{"formula": "Ca2Hg3CdO6", "sg": "P-3m1", "xc": "r2SCAN meta-GGA", "volume [Å³/atom]": 17.0}
{"formula": "YPd5Si", "sg": "No. 123", "xc": "r2SCAN meta-GGA", "bulk modulus [GPa]": 154}
{"formula": "Mn6Sn2C3", "sg": "No. 84", "xc": "r2SCAN meta-GGA", "shear modulus [GPa]": 50, "Young's modulus [GPa]": 129}
{"formula": "WGa2", "sg": "Cmcm", "case": "(131) surface", "xc": "r2SCAN meta-GGA", "surface energy [J/m2]": 1.69}
{"formula": "KLa3Te4", "sg": "No. 139", "case": "(100)-oriented surface", "xc": "r²SCAN+rVV10", "surface energy [J/m2]": 0.48}
{"formula": "RuBe2H6", "sg": "No. 148", "case": "neutral missing ruthenium atom", "xc": "r²SCANh", "change of the net moment by a vacancy [μB]": 0.00}
{"formula": "Ba7LaMnNb15O48", "sg": "P1", "xc": "r2SCAN meta-GGA", "volume [Å³/atom]": 13.9}
{"formula": "CaRhGe3", "sg": "Pm-3n", "xc": "DFT (PBEsol)", "magnetic moment [μB/atom]": 0.00}
{"formula": "Ni3SiBi2", "sg": "No. 194", "xc": "r2SCAN meta-GGA", "bulk modulus [GPa]": 63}
{"formula": "AlZrNbO6", "sg": "No. 150", "xc": "HSE06 hybrid DFT", "calculated band gap [eV]": 4.85}
{"formula": "BaSb2Te4", "sg": "No. 186", "case": "(10-15)-oriented surface", "xc": "r²SCAN+rVV10", "remark": "may be polar", "surface energy [J/m2]": 0.42}
{"formula": "BiInO3", "sg": "R3c", "xc": "r2SCAN meta-GGA", "magnetic moment [μB/atom]": 0.00}